Computed values

Formula	Symmetry	Case	Method	Remark	Result
antimony selenoiodide (SbSeI)	Pnma, no. 62	+1% uniaxial strain along [100], other dimensions held	PBE+D3(BJ)	-	conduction-band effective mass 0.26 m_0
Mg2TiSiO6	Cm	-	SevenNet-l3i5 (machine-learned potential)	-	B_0 91 GPa
SnGeSi2O8	Imm2	+0.5% uniaxial strain along [010]	PET-MAD-S 1.6 (machine-learned potential)	-	E_strain 0.313 meV per atom; tension-positive uniaxial stress 2.160 GPa
NbMoSe3Te	P3m1, no. 156	-	LDA	doubtful: it includes the strain energy of another functional's geometry	heat of formation -0.69 eV per atom
GaBN2	P3m1, no. 156	-	GW (G₀W₀@PBE)	-	theoretical minimum direct energy gap 4.781 eV
Co2Ni2Cu	R3m, no. 160	-	PBE	-	theoretical VBM–CBM gap 0.00 eV
HZO (HfZrO4)	Pmmn, no. 59	+1% uniaxial strain along [010]	PBE	-	unit-cell parameter a 3.644 Å; unit-cell edge length b 3.586 Å; unit-cell parameter c 10.49 Å; density 8.086 g cm⁻³; ⟨d_NN⟩ 2.076 Å; shortest bond length from Zr to its first coordination sphere 2.071 Å
SnPt3S2Se6	-	sheet, +0.8% uniaxial strain along a shortest lattice vector	PBE	-	electron affinity χ 4.54 eV